Calculated properties

Task: estimate the DFT (r2SCAN) result for Ta2WRu in Fm-3m.
Answer: shear modulus G 128 GPa and Young's modulus 332 GPa